Computed values

We ran HSE on Ti2Mo2C3 (C2/m) and found that its min. optical phonon freq. at Γ (imag. as negative) is 190.4 cm-1.

We ran HSE on full-Heusler InNi₂Sc and found that its ΔE_f is -0.51 eV per atom.

When cubic ZrYF₆ (Fm-3m) (+0.5% uniaxial strain along [110]) is calculated with PET-OMAD-S (machine-learned potential), the ΔE vs. the undeformed cell is 0.048 meV atom⁻¹ and the uniaxial stress (tension positive) is 0.126 GPa.

We ran r²SCAN on rhombohedral SbInTe₂ (R-3m) and found that its bulk modulus B_0 is 36 GPa.

When trigonal PtTiS₃Te (P3m1) is calculated with r2SCAN+rVV10, the V/N is 21.5 Å^3/atom.

When rhombohedral SnCdSeTe (R-3m) is calculated with GGA-PBEsol, the bulk modulus B_0 is 57 GPa.

We ran HISS on tetragonal Fe₂Pb₂OS₂F₂ (I4/mmm) (-1% biaxial strain in the (001) plane) (remark: doubtful) and found that its calculated electronic band gap is 2.42 eV.

When orthorhombic GaPtYCa (Amm2) is calculated with HSE, the V/N is 24.0 Å^3/atom.

We ran rVV10 on NbGaN2 (P3m1) and found that its mean density of states in a window of roughly ±0.2 eV centred on E_F is 0.418 states/eV per atom and its mean magnitude of the group velocity on the Fermi surface is 3.679 10⁵ m/s.

We ran PET-OMat-S (machine-learned potential) on SrSnTe2 (R-3m) and found that its V/N is 35.9 Å^3/atom.

We ran rigid-ion Morse (force field) on orthorhombic TiSiO₄ (Cmmm) and found that its min. optical phonon freq. at Γ (imag. as negative) is 39.07 cm-1.

When tetragonal YMg₂Si₂ (P4/mmm) is calculated with HSE, the mean density of states in a window of roughly ±0.2 eV centred on E_F is 0.259 states/eV per atom, the Voigt–Reuss–Hill shear modulus is 47.03 GPa, the Hill-averaged Young's modulus is 116.5 GPa, the single-crystal elastic constant C11 is 141.5 GPa, the single-crystal elastic constant C12 is 38.62 GPa and the single-crystal elastic constant C13 is 27.74 GPa.

We ran HISS on monoclinic ordered Ba₀.₅Sr₀.₅Bi₅ (C2/m) (+2.25% shear strain between [010] and [100]) (remark: doubtful: it relaxed to a cell whose proportions differ from the given one's by over 8%) and found that its mean density of states in a window of roughly ±0.4 eV centred on E_F is 0.343 states/eV per atom, its ΔE vs. the undeformed cell is 0.670 meV atom⁻¹ and its τ is 0.278 GPa.

When trigonal Pb₂ZrS₅Se (P3m1) (on the lattice of ZrSn2S5Se) is calculated with r2SCAN+D3(BJ) (remark: without LO-TO splitting), the highest phonon wavenumber at q = 0 (without LO–TO splitting) is 338 cm-1.

We ran HSE on tetragonal In₄P₂BiSb (P-4m2) and found that its V/N is 30.8 Å^3/atom.

We ran r²SCAN on orthorhombic SnMg₂O₄ (Imma) and found that its min. optical phonon freq. at Γ (imag. as negative) is 114.5 cm-1.